DFT results

Formula  System  Functional  Remark  Initial-state Ga 2p binding-energy shift caused by the defect (one atom 3.3 Å from the defect's centre, the lower in value of 2 sorts there) [eV]  Initial-state Ga 2p binding-energy shift caused by the defect (one atom 3.3 Å from the defect's centre, the higher in value of 2 sorts there) [eV]  Initial-state N 1s binding-energy shift caused by the defect (one atom 3.3 Å from the defect's centre) [eV]  Initial-state N 1s binding-energy shift caused by the defect (one atom 3.4 Å from the defect's centre) [eV]
Si₃N₄/Al₀.₂₅Ga₀.₇₅N (polar faces)  interstitial H (charge +1; 3.9 Å into the Al0.25Ga0.75N from the interface at the metal face (0001) of Al0.25Ga0.75N; nearest its centre are H at 0.0 Å, N at 1.0 Å and Ga at 2.0 Å) in a stack  PBEsol on HSE06 geometries  atoms' shifts narrowly missed their lab check; one small model of the interface  0.40  0.49  0.42  0.24